First-principles data

With HSE06, we obtain for trigonal Ti2Si3C5 in P3m1 a calculated electronic band gap of 1.48 eV.

With SOGGA, we obtain for Cs2K2ZnAs2 in R-3m a calculated electronic band gap of 0.81 eV.

With evGW0@PBEsol, we obtain for V4Co4SiGe3 in P-43m (at 4 GPa) a calculated electronic band gap of 1.00 eV.

With PBEsol+DMFT, we obtain for cubic MgTiIrTl in F-43m a calculated electronic band gap of 0.69 eV.